compound  case  theory  shortest Mo(adsorbate)–Mo(surface) bond length [Å]  shortest C-Mo distance (adsorbate C, surface Mo) [Å]  shortest O-Mo distance (adsorbate O, surface Mo) [Å]  shortest N-Mo distance (adsorbate N, surface Mo) [Å]  largest Mo-C bond length inside the adsorbate [Å]  largest C-C bond length inside the adsorbate [Å]
MoCp(CO)2(NO) adsorbed on Mo(321) precovered with 10.8 O per nm²  1.67 nm² surface supercell  rev-vdW-DF2  2.93  2.05  2.02  2.08  2.36  1.43